{"formula": "Pd10AgAu5In2Sn2", "sg": "C2/m", "xc": "DFT-r2SCAN", "formation energy [eV per atom]": -0.38}